Computed values

formula & symmetry & system & theory & remark & result \\
\hline
orthorhombic LaMoN$_3$ & Ama2 & - & DFT-LDA & - & average volume per atom 15.5 Å3/atom \\
monoclinic Sr$_2$CPNIBr & Pm & - & GGA-PBEsol & - & electron effective mass 1.35 m_e \\
cubic CsRbCdNiF$_6$ & F$\bar{4}$3m & ferromagnetic configuration & r²SCAN & - & average volume per atom 15.6 Å3/atom \\
ReV$_3$S$_6$Se$_2$ & Imm2 & - & r2SCAN+D3(BJ) & - & largest local spin magnetic moment μ$_{spin}$ 1.078 μ_B \\
tetragonal Cr$_7$Ga & I4/mmm & - & GGA-PBEsol & doubtful & net spin moment 0.29 μB per atom \\
CoRhAl6 & R3m & - & SevenNet-0 (machine-learned potential) & - & Voigt–Reuss–Hill shear modulus 28.05 GPa; Hill-averaged Young's modulus 76.45 GPa; C$_{11}$ 156.8 GPa; C$_{12}$ 95.75 GPa; C$_{13}$ 62.37 GPa; C$_{33}$ 109.2 GPa \\
rhombohedral MoAlO$_2$ & R$\bar{3}$m & - & r²SCAN & - & enthalpy of formation -1.70 eV per atom \\
Co2Cu4Al & C2/m & - & EAM (force field) & doubtful: it relaxed to a cell whose proportions differ from the given one's by over 8% & min. optical phonon freq. at Γ (imag. as negative) 81.53 cm-1 \\